DFT results

LaHfAu₂Ga₂(112̄0) (P6̄m2, #187), d_slab = 6.7 Å by MACE-MPA-0 (machine-learned potential) → surface energy σ 1.1 J/m^2
RhNi₃Si₂(010) (Pmc2₁, #26), d_slab = 6.9 Å by r2SCAN+rVV10 → surface energy σ 2.6 J/m^2
Ba₂SrB₂O₆(100) (C2/m, #12), d_slab = 8.5 Å by r2SCAN+D3(BJ) (remark: doubtful: it includes the strain energy of another functional's geometry) → surface energy σ 1.0 J/m^2
Ca3Ag3As2Sb (P-62m), (10-10) surface, 12.5 Å film by DFT (PBEsol) → surface energy σ 1.0 J/m^2
Sc5Ir4Ga (P4/mmm), (110) surface, 4.5 Å film by SG4 (remark: doubtful: it includes the strain energy of another functional's geometry) → surface energy σ 1.7 J/m^2
Ga₄AlAsSb₄(010) (Cm, #8), d_slab = 8.5 Å by HSE06 hybrid DFT → surface energy σ 0.5 J/m^2
CsRbCd2P2 (P-3m1), (11-20) surface, 6.6 Å film by DFT (PBEsol) → surface energy σ 0.5 J/m^2
Rh₃In(100) (Pmmn, #59), d_slab = 9.0 Å by PET-OMAD-S (machine-learned potential) → surface energy σ 1.6 J/m^2
Ti₅Ru₆Sb(001) (Immm, #71), d_slab = 13.0 Å by HSE06 hybrid DFT (remark: doubtful: it includes the strain energy of another functional's geometry) → surface energy σ 3.1 J/m^2
V₅CoPt₄(110) (P4/mmm, #123), d_slab = 7.5 Å by SevenNet-0 (machine-learned potential) → surface energy σ 2.0 J/m^2
In₃GaPSb₃(010) (Cm, #8), d_slab = 4.4 Å by DFT (PBEsol) → surface energy σ 0.4 J/m^2
Mg₃Ni₂In₂(112̄0) (R3̄m, #166), d_slab = 11.2 Å by DFT-LDA (remark: doubtful: it includes the strain energy of another functional's geometry) → surface energy σ 1.2 J/m^2
TiHfCN(110) (P4/mmm, #123), d_slab = 4.4 Å by DFT (PBEsol) → surface energy σ 1.9 J/m^2
Sc₂BiS(112̄0) (R3̄m, #166), d_slab = 5.7 Å by r2SCAN meta-GGA → surface energy σ 0.9 J/m^2
VMoTaO₆(001) (P4̄2₁m, #113), d_slab = 17.1 Å by r2SCAN meta-GGA → surface energy σ 2.4 J/m^2
LaAg₅Zn₇(100) (C2, #5), d_slab = 9.1 Å by DFT (PBEsol) → surface energy σ 1.2 J/m^2